Computed values

DFT (r2SCAN) run on La3CrWO6S3 (space group P63/m) finished: magnitude of CQ(O) = 2.30 MHz, max. NQR freq. (O) = 0.622 MHz, principal component of the electric field gradient at the sulfur site = -5.25 ×10²¹ V/m², electric field gradient asymmetry η at the sulfur nucleus = 0.50, magnitude of CQ(S) = 8.80 MHz, max. NQR freq. (S) = 4.58 MHz
DFT (r2SCAN) run on K2Ca2Ge2O7 (space group P-31m) finished: magnitude of CQ(Ca) = 0.555 MHz, max. NQR freq. (Ca) = 0.119 MHz, principal component of the electric field gradient at the germanium site = 10.1 ×10²¹ V/m², electric field gradient asymmetry η at the germanium nucleus = 0.00, magnitude of CQ(Ge) = 47.8 MHz, max. NQR freq. (Ge) = 7.96 MHz
DFT (r2SCAN) run on YLi2NaSb2 (space group P-3m1) finished: magnitude of CQ(Sb) = 15.5 MHz, max. NQR freq. (Sb) = 4.65 MHz
DFT (r2SCAN) run on CuMnSb2 (space group Amm2) finished: magnitude of CQ(Cu) = 5.71 MHz, max. NQR freq. (Cu) = 3.09 MHz
r2SCAN+rVV10 run on C5H6ClNO5 (space group P-1) finished: magnitude of CQ(Cl) = 1.51 MHz, max. NQR freq. (Cl) = 0.783 MHz
DFT (r2SCAN) run on TiCrN2 (space group R-3m) finished: magnitude of CQ(Ti) = 0.748 MHz, max. NQR freq. (Ti) = 0.160 MHz, principal component of the electric field gradient at the nitrogen site = -0.06 ×10²¹ V/m², electric field gradient asymmetry η at the nitrogen nucleus = 0.00, magnitude of CQ(N) = 0.027 MHz, max. NQR freq. (N) = 0.021 MHz
DFT (r2SCAN) run on ZnCuPd (space group P2_1/m) finished: magnitude of CQ(Cu) = 5.82 MHz, max. NQR freq. (Cu) = 3.00 MHz, principal component of the electric field gradient at the zinc site = -0.67 ×10²¹ V/m², electric field gradient asymmetry η at the zinc nucleus = 1, magnitude of CQ(Zn) = 1.98 MHz, max. NQR freq. (Zn) = 0.525 MHz
r2SCAN+rVV10 run on Na2UO2Cl4 (space group C2/m) finished: magnitude of CQ(Cl) = 11.4 MHz, max. NQR freq. (Cl) = 6.35 MHz
DFT (r2SCAN) run on NbZr2Ge (space group P4/mmm) finished: magnitude of CQ(Nb) = 48.4 MHz, max. NQR freq. (Nb) = 8.06 MHz, principal component of the electric field gradient at the germanium site = 0.49 ×10²¹ V/m², electric field gradient asymmetry η at the germanium nucleus = 0.00, magnitude of CQ(Ge) = 2.31 MHz, max. NQR freq. (Ge) = 0.385 MHz
DFT (r2SCAN) run on Al2Cu8Ge (space group C2/m) finished: magnitude of CQ(Ge) = 7.36 MHz, max. NQR freq. (Ge) = 1.20 MHz
DFT (r2SCAN) run on NbCa2N3 (space group C2/c) finished: magnitude of CQ(Nb) = 107 MHz, max. NQR freq. (Nb) = 17.8 MHz
DFT (r2SCAN) run on SnCdRbCs (space group P2_1/m) finished: magnitude of CQ(Rb) = 5.44 MHz, max. NQR freq. (Rb) = 3.11 MHz, principal component of the electric field gradient at the cadmium site = -24.9 ×10²¹ V/m², electric field gradient asymmetry η at the cadmium nucleus = 0.26, principal component of the electric field gradient at the tin site = -4.92 ×10²¹ V/m², electric field gradient asymmetry η at the tin nucleus = 0.74